GGA-PBEsol predicts that Mg₆Cd₂Zn₄Te₃Se₉ [Pm] has an average distance from the Se site to its 4 nearest neighbors of 2.561 Å.

HSE gives La2Cu2AlInGa4 [Pmm2] a calculated band gap of 0.00 eV.

SevenNet-l3i5 (machine-learned potential) predicts that YCuF₆ [R3̄] has a Hill shear modulus of 19.30 GPa, a Young's modulus (Voigt–Reuss–Hill average) of 37.05 GPa, a C11 of 33.19 GPa, a C12 of -17.06 GPa, a C13 of 11.92 GPa and a C33 of 56.64 GPa.

LDA predicts that AuTlI₄ [C2/m] has a calculated Eg^dir of 0.388 eV.

PBEsol+DMFT predicts that MnFe₅Pd₂ [I4/mmm] has a calculated band gap of 0.00 eV.

GAM gives MgAg₆Al [P4/mmm] a lowest zone-centre optic mode frequency (negative when imaginary) of 45.97 cm^-1.

rVV10 gives C₂₂H₁₈O₂ [P1̄] (at 4 GPa) (remark: doubtful) a hole effective mass mh* harmonically averaged over directions of 3.214 mₑ.

r2SCAN+D3(BJ) predicts that C₂₆H₁₂F₆P₂S₄ [P1̄] has a bulk modulus of 12 GPa.

GGA-PBEsol predicts that V₆Cu₃Ag [Amm2] has a calculated band gap of 0.00 eV.

HSE12s gives VHf3S7Se [P3m1] a calculated band gap of 0.31 eV.

LDA predicts that bromoform (CHBr₃) [P6₃] has an electron effective mass m* of 1.32 mₑ.

GGA-PBEsol gives K₂NaLaF₆ [I4/m] a formation energy from the elements of -3.27 eV per atom.

PBEsol0 gives ZrPt2Se6 [C2/m] (+1.2% biaxial strain in the (001) plane) a calculated Eg^dir of 1.806 eV.

rev-vdW-DF2 gives Hf₄SnS₇Se₃ [P3m1] (+2.4% uniaxial strain along [11-20]) a calculated Eg^dir of 1.110 eV.

r2SCAN+rVV10 predicts that tin monoxide [Pmn2₁] has a formation energy from the elements of -1.36 eV per atom. As measured, SnO (P4/nmm) has a formation enthalpy of -68.4 kcal/mol (single crystal, 298 K).

r²SCAN predicts that Co₄MgIn₃ [P4/mmm] has a formation energy from the elements of 0.24 eV per atom.